{"formula": "Ta3Ni2Ga", "sg": "C2/m", "xc": "r²SCAN", "density [g/cm³]": 13.91, "energy above competing phases [meV/atom]": 10, "states at Fermi level [per eV per atom]": 0.71}
{"formula": "ZrF4 (zirconium tetrafluoride)", "sg": "Cmme", "xc": "r2SCAN+rVV10", "density [g/cm³]": 4.44, "energy above competing phases [meV/atom]": 103, "cohesive energy [eV/atom]": 5.89, "experiment": "ZrF4 (C2/c): density 4.6 g/cm³ (289 K), cohesive energy 5.85 eV per atom (heats of formation)"}
{"formula": "TiInN2", "sg": "R3m", "xc": "r²SCAN", "density [g/cm³]": 5.83, "energy above competing phases [meV/atom]": 85, "cohesive energy [eV/atom]": 5.12, "states at Fermi level [per eV per atom]": 0.19}
{"formula": "MgCrC2O6", "sg": "C2/m", "xc": "r2SCAN+U+rVV10", "density [g/cm³]": 2.90, "energy above competing phases [meV/atom]": 107}
{"formula": "BiSn", "sg": "P-3m1", "xc": "r2SCAN+rVV10", "density [g/cm³]": 7.53, "cohesive energy [eV/atom]": 2.95, "states at Fermi level [per eV per atom]": 0.117}
{"formula": "Ti2AlN", "sg": "P63/mmc", "xc": "HSE", "density [g/cm³]": 4.41, "energy above competing phases [meV/atom]": -53, "experiment": "density 4.31 g/cm³ (hexagonal H phase, 298 K, calculated from lattice parameters)"}
{"formula": "Cu2PdSb2", "sg": "P63/mmc", "xc": "r2SCAN+rVV10", "density [g/cm³]": 8.65, "energy above competing phases [meV/atom]": 197, "cohesive energy [eV/atom]": 3.68, "states at Fermi level [per eV per atom]": 0.35}
{"formula": "Ni2TeS", "sg": "Pc", "case": "no spin", "xc": "r2SCAN+rVV10", "density [g/cm³]": 7.32, "cohesive energy [eV/atom]": 4.09, "states at Fermi level [per eV per atom]": 0.662}
{"formula": "IrInCoS4", "sg": "C2/m", "xc": "r2SCAN+rVV10", "density [g/cm³]": 6.22, "energy above competing phases [meV/atom]": 13, "cohesive energy [eV/atom]": 4.53}
{"formula": "LaAu3O6", "sg": "C2/c", "xc": "r²SCAN", "density [g/cm³]": 9.40, "cohesive energy [eV/atom]": 4.26}
{"formula": "HfMo2Mn", "sg": "P3m1", "xc": "r²SCAN", "density [g/cm³]": 10.55, "energy above competing phases [meV/atom]": 105, "cohesive energy [eV/atom]": 5.24, "states at Fermi level [per eV per atom]": 0.72}
{"formula": "RuNbS4", "sg": "C2/m", "xc": "r2SCAN+rVV10", "density [g/cm³]": 4.72, "energy above competing phases [meV/atom]": 75, "cohesive energy [eV/atom]": 5.20}
{"formula": "V4MnO5", "sg": "C2/m", "xc": "r2SCAN+U", "density [g/cm³]": 5.51, "energy above competing phases [meV/atom]": 33}
{"formula": "Cr3IrS6", "sg": "R-3", "xc": "r²SCAN", "density [g/cm³]": 5.25, "energy above competing phases [meV/atom]": 41, "cohesive energy [eV/atom]": 4.40}
{"formula": "Ir2SnO7", "sg": "P21/c", "xc": "r2SCAN+rVV10", "density [g/cm³]": 9.33, "energy above competing phases [meV/atom]": 62, "cohesive energy [eV/atom]": 4.98, "states at Fermi level [per eV per atom]": 0.26}
{"formula": "CmPS3", "sg": "P-1", "xc": "r2SCAN+rVV10", "density [g/cm³]": 5.04, "energy above competing phases [meV/atom]": 86, "cohesive energy [eV/atom]": 4.61}
{"formula": "ZrLa2CaSe6", "sg": "Pnnm", "xc": "r²SCAN", "density [g/cm³]": 5.66, "energy above competing phases [meV/atom]": 119, "cohesive energy [eV/atom]": 5.09}
{"formula": "Th2SbTe", "sg": "Fm-3m", "xc": "r2SCAN+rVV10", "density [g/cm³]": 10.42, "cohesive energy [eV/atom]": 5.64, "states at Fermi level [per eV per atom]": 0.60}
{"formula": "V2RuO5", "sg": "P2/c", "xc": "r2SCAN+U", "density [g/cm³]": 5.64, "energy above competing phases [meV/atom]": 57}
{"formula": "Bi4TeS5", "sg": "P21/m", "xc": "r²SCAN", "density [g/cm³]": 6.46, "energy above competing phases [meV/atom]": 5, "cohesive energy [eV/atom]": 3.02}
{"formula": "Pd8Si", "sg": "P-31m", "xc": "r²SCAN", "density [g/cm³]": 11.15, "energy above competing phases [meV/atom]": 85, "cohesive energy [eV/atom]": 4.35, "states at Fermi level [per eV per atom]": 1.21}
{"formula": "VFe3O7", "sg": "R3m", "xc": "r2SCAN+U", "density [g/cm³]": 4.03, "energy above competing phases [meV/atom]": 27}
{"formula": "Ca4P2Te", "sg": "I-42d", "xc": "r²SCAN", "density [g/cm³]": 3.22, "cohesive energy [eV/atom]": 3.98}
{"formula": "Ga7Cr2Ge", "sg": "R-3m", "xc": "r²SCAN", "density [g/cm³]": 6.33, "cohesive energy [eV/atom]": 3.15, "states at Fermi level [per eV per atom]": 0.209}
{"formula": "TiSiH", "sg": "Cmcm", "xc": "r²SCAN", "density [g/cm³]": 4.12, "cohesive energy [eV/atom]": 4.25, "states at Fermi level [per eV per atom]": 0.455}
{"formula": "CoP2 (cobalt diphosphide)", "sg": "P21/c", "xc": "r²SCAN", "density [g/cm³]": 5.17, "energy above competing phases [meV/atom]": 25, "cohesive energy [eV/atom]": 4.33, "states at Fermi level [per eV per atom]": 0.13, "experiment": "CoP2 (monoclinic, P21/c): density 5.08 g/cm³ (300 K)"}
{"formula": "Ca2Fe2O5", "sg": "Pnma", "xc": "r2SCAN+U", "density [g/cm³]": 4.03, "energy above competing phases [meV/atom]": -15, "experiment": "density 4.02 g/cm³ (single crystal, X-ray density, X-ray diffraction)"}
{"formula": "Mn2V", "sg": "I4/mmm", "xc": "r²SCAN", "density [g/cm³]": 6.37, "energy above competing phases [meV/atom]": -12, "cohesive energy [eV/atom]": 3.87, "states at Fermi level [per eV per atom]": 0.48}
{"formula": "Si2BAs", "sg": "P-42c", "xc": "r²SCAN", "density [g/cm³]": 3.63, "energy above competing phases [meV/atom]": 28, "states at Fermi level [per eV per atom]": 0.02}
{"formula": "Al4ZnFeMn9B10", "sg": "Amm2", "xc": "r²SCAN", "density [g/cm³]": 5.76, "energy above competing phases [meV/atom]": 27, "cohesive energy [eV/atom]": 4.82, "states at Fermi level [per eV per atom]": 0.36}
{"formula": "Sc2MnO4", "sg": "Fd-3m", "xc": "r2SCAN+U", "density [g/cm³]": 4.01, "energy above competing phases [meV/atom]": 0}
{"formula": "Cu4SnO4", "sg": "P1", "xc": "r2SCAN+rVV10", "density [g/cm³]": 7.34, "energy above competing phases [meV/atom]": 65, "cohesive energy [eV/atom]": 4.43, "states at Fermi level [per eV per atom]": 0.10}